First-principles data

## ordered Sn₀.₁₂₅Si₀.₈₇₅ in #121, (001) biaxial strain, ε_∥ = -3%, ε_⊥ = 0
GGA-PBEsol results
elastic strain energy: 25.49 meV atom⁻¹
⟨σ_∥⟩ (tension positive): -6.700 GPa

## PbSi₂CGe₂ in #156, (112̄0)-plane biaxial strain: +3%
HSE results
elastic strain energy: 21.65 meV atom⁻¹
⟨σ_∥⟩ (tension positive): 5.391 GPa

## ordered Ga₀.₅Al₀.₅Se₀.₅S₀.₅ in #156, (0001)-plane biaxial strain: -3%
PBEsol+D3(BJ) results
elastic strain energy: 16.85 meV atom⁻¹
⟨σ_∥⟩ (tension positive): -4.215 GPa

## gamma-indium monoselenide, [11̄00], [112̄0] shear strain component = +2.25%
PET-OMat-S+D3(BJ) (machine-learned potential) results
elastic strain energy: 0.909 meV atom⁻¹
σ_shear: 0.468 GPa

## ordered Mg₀.₇₅Zn₀.₂₅O in #12, (010)-plane biaxial strain: -1.6%
GGA-PBEsol results
elastic strain energy: 6.130 meV atom⁻¹
⟨σ_∥⟩ (tension positive): -6.104 GPa

## ceria (CeO2) in Fm-3m, +0.5% biaxial strain in the (111) plane
PBEsol+D3(BJ) results
elastic strain energy: 0.534 meV atom⁻¹
⟨σ_∥⟩ (tension positive): 1.339 GPa

## ZnSnP₂ (zinc tin phosphide) in #115, (001)-plane biaxial strain: -2%
r²SCAN results
elastic strain energy: 7.053 meV atom⁻¹
⟨σ_∥⟩ (tension positive): -2.498 GPa

## Zn₃S₂Te in #119, (001)-plane biaxial strain: +2.4%
PET-OMat-S (machine-learned potential) results
elastic strain energy: 6.008 meV atom⁻¹
⟨σ_∥⟩ (tension positive): 1.764 GPa

## BN (boron nitride) in #187, under uniaxial strain of +1.5% in the [0001] direction, other dimensions fixed
r²SCAN+rVV10 results
elastic strain energy: 0.222 meV atom⁻¹
tension-positive uniaxial stress: 0.518 GPa

## GeBi₂Te₄ in #166, -3.6% axial strain in the [11̄00] direction
DFT-LDA results
elastic strain energy: 7.708 meV atom⁻¹
tension-positive uniaxial stress: -2.156 GPa

## Zr₂HfSiC₄ in #156, (112̄0)-plane biaxial strain: +0.75%
r²SCAN results
elastic strain energy: 1.408 meV atom⁻¹
⟨σ_∥⟩ (tension positive): 2.042 GPa

## GaCo₂Sc₃ in #123, under uniaxial strain of -3.6% in the [001] direction, other dimensions fixed
r²SCAN results
remark: doubtful
elastic strain energy: 10.86 meV atom⁻¹

## ZnBaTe₂O₇ in #40, (001) biaxial strain, ε_∥ = -3%, ε_⊥ = 0
r²SCAN+D3(BJ)+SOC results
elastic strain energy: 19.39 meV atom⁻¹
⟨σ_∥⟩ (tension positive): -7.896 GPa

## BaZnO₂ (barium zincate) in #63, (001)-plane biaxial strain: -1%
GGA-PBEsol results
elastic strain energy: 2.596 meV atom⁻¹
⟨σ_∥⟩ (tension positive): -2.402 GPa

## ZnSe (zinc selenide), [110], [001] shear strain component = +3.6%
PET-OMat-S (machine-learned potential) results
elastic strain energy: 3.680 meV atom⁻¹
σ_shear: 1.371 GPa

## wolframite-type scandium tantalate, under uniaxial strain of -3% in the [010] direction, other dimensions fixed
vdW-DF-cx results
elastic strain energy: 7.840 meV atom⁻¹
tension-positive uniaxial stress: -7.218 GPa